Simulation summary

HSE03 predicts that a Fr2I5Na3(010) slab (C2/m, No. 12) (7.4 Å thick) has an ionization energy of 5.45 eV.
HSE predicts that a CdPb3SnTe5(010) slab (Cm, No. 8) (6.7 Å thick) has an ionization energy of 4.86 eV.
HSE gives a BGa4NP4(010) slab (Cm, No. 8) (7.2 Å thick) an ionization energy of 5.65 eV.
HSE gives a Cu2S4SiSr(100) slab (I-42m, No. 121) (15.3 Å thick) an ionization energy of 5.58 eV.
r²SCAN gives a neutral missing hafnium atom in a sheet of Hf2S2Se4Zr (27-site supercell) (remark: doubtful: the cell, or its vacuum, may be too small for this result) an ionization energy of 6.26 eV.
HSE gives a film, in (110) orientation, of GaN (film thickness ~8 Å) an ionization energy of 5.03 eV.
r²SCAN predicts that a S4SnZr(100) slab (P2_1, No. 4) (6.2 Å thick) has an ionization energy of 6.95 eV.
r²SCAN gives a film, in (010) orientation, of O6SbScSr2 (around 11 angstroms thick, outermost oxygen swapped out for selenium) an ionization energy of 6.17 eV.
r²SCAN predicts that an ordered CaCuAs0.5Sb0.5(11-20) slab (P-6m2, No. 187) (6.4 Å thick) has an ionization energy of 4.29 eV.
r²SCAN predicts that a Bi2Li4Sr(11-20) slab (R-3m, No. 166) (4.8 Å thick) has an ionization energy of 3.49 eV.
GGA-PBEsol predicts that the (010) surface of Hg3S2Se (Cc) (6.3 Å film) has an ionization energy of 5.44 eV.
BEEF-vdW gives the (010) surface of Bi4S3Se3 (Pmc21) (11.5 Å film) an ionization energy of 5.77 eV.
BLYP predicts that a sheet of Zr3TiS4Se4 (remark: doubtful) has an ionization energy of 5.28 eV.
GGA-PBEsol gives the (010) surface of InCdBr3 (Pnma) (8.1 Å film) an ionization energy of 6.01 eV.
OFR2 gives an isolated sheet of PdPtSe4 (C2/m, No. 12) (1 monolayer) an ionization energy of 5.58 eV.
r²SCAN predicts that a neutral missing cadmium atom in a sheet of CdI2 (36-site supercell) has an ionization energy of 6.71 eV.
r2SCAN+D3(BJ) gives an α-O3U(10-10) slab (P-3m1, No. 164) (13.0 Å thick) an ionization energy of 7.73 eV.
rVV10 gives an isolated sheet of C2MnO6 (R-3, No. 148) (4 layers thick) an ionization energy of 7.74 eV.
r2SCAN+D4 gives an ordered Cd0.2Hg0.4Zn0.4Se(100) slab (I-4m2, No. 119) (6.3 Å thick) an ionization energy of 5.57 eV.
HLE16 predicts that hafnium replacing yttrium in a sheet of I3Y (1/8 substitution) has an ionization energy of 5.84 eV.
r2SCAN+rVV10 predicts that an isolated sheet of MoTe2 (P6_3mc, No. 186) (2 layers thick) has an ionization energy of 5.09 eV. Experiment gives MoTe2 (P63/mmc) an ionisation energy of 4.9 eV ((0001) face, photoemission).
r²SCAN gives a GeN2Sr(001) slab (P2_1/c, No. 14) (7.9 Å thick) an ionization energy of 3.37 eV.
TM predicts that the (100) surface of Cd5S2Se3 (C2) (18.9 Å film) has an ionization energy of 5.75 eV.
HSE predicts that a Cs2F6Fe(11-20) slab (P-3m1, No. 164) (6.1 Å thick) has an ionization energy of 7.55 eV.